Calculated properties

HSE06@PBE gives a sheet of monoclinic aluminum tribromide (space group No. 12) (3 layers) an electron affinity of 2.8 eV. PBE0@PBE gives the (1 1 0) face of cubic potassium iodide (space group No. 221) (6.1 Å film) a calculated smallest direct gap of 4.757 eV. When bulk KI (rocksalt, Fm-3m) is measured, the band gap is 6.3 eV (80 K, direct, Γ15(3/2)-Γ1 interband threshold, optical absorption). DFT-PBE predicts that the (0 1 0) face of orthorhombic IrRhO4 (space group No. 65) (12.7 Å film) has a density of states within about 0.2 eV of the Fermi level of 0.637 states/eV per atom. WC predicts that the (10-10) surface of hcp Cd (space group P63/mmc) (12.7 Å film) (remark: doubtful: it includes the strain energy of another functional's geometry) has a surface energy of 0.5 J/m². As measured, Cd (phase not stated) has a mean surface energy of 0.67 J/m² (573 K).